Computed values

formula & case & functional & remark & result \\
\hline
freestanding (112)-oriented tetragonal HfO$_{2}$ (P42/nmc) thin film with a thickness of 8 cation layers & top and bottom surfaces each with 4 H$_{2}$O added per 36 Å², Miller indices of the 3.6 × 3.6 × 5.2 Å cell & PBEsol on r²SCAN+rVV10 geometries & the same calculation in r2SCAN+rVV10 missed its lab check; it may have no barrier to the lower form; only metastable & surface energy per unit area (mean of both faces, relative to the crystal and free H2O at 0 K) -0.65 J/m2; adsorption energy per H$_{2}$O relative to the bare film (negative if favorable) -1.338 eV \\
free-standing (111) slab of polar orthorhombic (Pca21) ZrO$_{2}$ with 4 cation layers & polar axis along c, 4 H$_{2}$O adsorbed on each surface and 1 H⁺ transferred from the positive to the negative surface per 46 Å² cell & r²SCAN on r²SCAN+rVV10 geometries & not checked against measurements & surface energy per unit area (mean of both faces, relative to the crystal and free H2O at 0 K) -0.34 J/m2; energy with respect to the bulk monoclinic (P21/c) phase and isolated H$_{2}$O at 0 K -70.4 meV per cation; E(parent bulk) − E(monoclinic P21/c bulk) 50.0 meV per cation; reaction energy per cell of the bare film taking up H$_{2}$O (negative when exothermic) -9.461 eV \\
a free-standing (110) film of 4 cation layers cut from α-PbO2-type (Pbcn) GeO2 & indexed on a 4.3 × 5.3 × 4.8 Å cell, bare & PBEsol on r²SCAN+rVV10 geometries & not checked against measurements & surface energy per unit area (mean of both faces) 1.29 J/m2; relative energy with respect to the bulk rutile phase (P42/mnm) 428.3 meV per cation; bulk energy difference ΔE (parent crystal minus P42/mnm rutile) 98.0 meV per cation; magnitude of the vacuum potential step across the slab 0.01 eV \\
isolated slab with 6 metal-atom layers built from bulk antipolar Pbca Hf$_{0.5}$Zr$_{0.5}$O$_{2}$ in the (010) orientation & indexed with a = 10.0 Å, b = 5.2 Å, c = 5.1 Å, alternating Hf/Zr planes, -1.5% in-plane biaxial strain, unpassivated & r²SCAN on r²SCAN+rVV10 geometries & not checked against measurements & surface energy per unit area (mean of both faces, relative to the equally strained crystal) 1.90 J/m2; energy difference ΔE relative to the undeformed monoclinic (P21/c) bulk crystal 554.7 meV per cation; energy of the equally strained parent crystal relative to the unstrained bulk monoclinic (P21/c) phase 67.1 meV per cation; magnitude of the vacuum potential step across the slab 0.21 eV \\
a free-standing (110) film of 4 cation layers cut from rutile (P42/mnm) TiO2 & 2×1 cell, with 2 HF taken up on each face per 38 Å² cell & PBEsol on r²SCAN+rVV10 geometries & not checked against measurements & surface energy per unit area (mean of both faces, relative to the crystal and free HF at 0 K) -0.46 J/m2; adsorption energy per HF relative to the bare film (negative if favorable) -1.173 eV \\